Simulation summary

Calculations on the gas-phase reaction Al(N(CH3)2)F2 → Al(N(CH3)2)F + F with a collision-limit estimate on ωB97M(2)//PBE0-D3(BJ) with Lindemann falloff (remark: not checked against measurements) yield a decadic logarithm of the maximum rate coefficient in s⁻¹ at 300 °C in 100 Pa of N2 of -41.5.
With r2SCAN+rVV10//rev-vdW-DF2, we obtain for SiHI2* dissociation to SiHI* and I* on Mo/Si-terminated t-MoSi2(110) (remark: not checked against measurements) a ΔE_rxn (species adsorbed separately) of 0.12 eV.